1. Ti2Al (space group P63/mmc): PET-MAD-S 1.6 (machine-learned potential) atomic volume 16.6 Å^3/atom
2. Sr2Ca3Bi2O2 (space group P-4m2, No. 115): mBEEF atomic volume 26.7 Å^3/atom
3. KAlS2 (space group C2/c, No. 15): DFT (LDA) direction-averaged hole mass mh (harmonic mean) 2.180 m0
4. SnMoGe2 (space group Pmc21, No. 26): hybrid DFT (HSE06) lowest ω_opt(Γ) (< 0 if imaginary) -32.95 cm-1
5. HfSSe (space group P3m1, No. 156), (0001) plane strained biaxially by -2.4%: HSE06+D3(BJ) atomic volume 21.3 Å^3/atom
6. Z-phase TaCrN, +1.5% (001) biaxial strain, out-of-plane dimension fixed: DFT (PBEsol) density of electronic states g(E) within roughly 0.2 eV on either side of the Fermi level 0.382 states/eV per atom, strain energy per atom 13.01 meV atom⁻¹, direction-averaged in-plane stress σip (positive for tension) 12.10 GPa
7. PtRhCuAl3 (space group Pmm2, No. 25): HISS density of electronic states g(E) within roughly 0.2 eV on either side of the Fermi level 0.317 states/eV per atom
8. RbK2Cu3Cl6 (space group C2/m): DFT (PBEsol) bulk elastic modulus 11 GPa
9. AuGeBi (space group P3m1, No. 156): DFT (r2SCAN) (remark: without LO-TO splitting) top zone-centre optical mode 159 cm-1
10. Pb3Sn2SeTe4 (space group R-3m): TM (remark: doubtful: the gap is so narrow that the bands may be inverted) direction-averaged hole mass mh (harmonic mean) 0.086 m0
11. Y4Te3 (space group R-3m, No. 166): HSEsol density of electronic states g(E) within roughly 0.2 eV on either side of the Fermi level 0.464 states/eV per atom
12. Ba2N (space group P4/nmm, No. 129): hybrid DFT (HSE06) density of electronic states g(E) within roughly 0.2 eV on either side of the Fermi level 0.359 states/eV per atom
13. InGa3PSb2As (space group Pmm2, No. 25), -3% strain applied along the [001] axis: hybrid DFT (HSE06) maximum first-shell P–neighbour separation r_max 2.558 Å, mean transverse strain ε_trans 0.984 %
14. Hg2ZnSSe2 (space group P3m1): PET-MAD-S 1.6 (machine-learned potential) formation enthalpy -0.44 eV atom⁻¹
15. In2Ga2SeS2Te (space group Cm, No. 8): SevenNet-0+D3(BJ) (machine-learned potential) formation enthalpy -0.52 eV atom⁻¹
16. NaSrAlH6 (space group F-43m, No. 216): DFT (PBEsol) atomic volume 10.8 Å^3/atom
17. RhPt (space group P4/nmm, No. 129): DFT (r2SCAN) Debye characteristic temperature from elastic data 346.2 K
18. Zn5S2Te3 (space group I-4m2): MACE-MPA-0 (machine-learned potential) formation enthalpy -0.57 eV atom⁻¹
19. Au5InSb (space group P4/mmm, No. 123): DFT (PBEsol) lowest ω_opt(Γ) (< 0 if imaginary) 41.02 cm-1, ρab (phonon-limited, 300 K) 17.78 μΩ-cm, phonon-limited electrical resistivity ρc at room temperature 19.81 μΩ-cm, electron-phonon interaction constant lambda 0.625, electron mean free path (EMFP) at room temperature 7.069 nm
20. Ni2AgZn (space group P4/mmm, No. 123): vdW-DF3-opt2 atomic volume 12.7 Å^3/atom
21. HfZrSnSe5Te (space group Cm): r²SCAN+rVV10+SOC atomic volume 27.3 Å^3/atom
22. BeC2 (space group P42/mnm, No. 136): B1WC calculated band gap 2.69 eV
23. B5P3AsSb (space group R3m), +3.6% shear strain between [1-100] and [0001]: PBE0 calculated band gap 1.23 eV
24. CdTlAsSe (space group R3m, No. 160): PET-OMat-S (machine-learned potential) formation enthalpy -0.23 eV atom⁻¹
25. Ga3VO7 (space group R3m, No. 160): PET-OMat-S (machine-learned potential) atomic volume 12.5 Å^3/atom
26. Cu3Sn (space group Pm-3m, No. 221): SevenNet-0 (machine-learned potential) formation enthalpy 0.02 eV atom⁻¹ [lab value: Cu3Sn (ε): formation enthalpy -33 kJ/mol (298 K)]
27. LaIrGe3 (space group I4mm, No. 107): DFT (PBEsol) (remark: without LO-TO splitting) top zone-centre optical mode 260 cm-1
28. rock-salt MgSe (space group Fm-3m): OFR2 atomic volume 19.9 Å^3/atom
29. Ba2ScTiO6 (space group Fm-3m, No. 225): DFT (PBEsol) atomic volume 13.4 Å^3/atom
30. In2AlGaS2TeSe (space group Pm, No. 6): TASK calculated band gap 1.72 eV
31. CaNi2Sn2O7 (space group I4/mmm, No. 139): rigid-ion Morse (force field) (remark: not the ground state; without LO-TO splitting) top zone-centre optical mode 832 cm-1
32. TaV2 Laves phase (space group Fd-3m, No. 227): AM05 formation enthalpy -0.11 eV atom⁻¹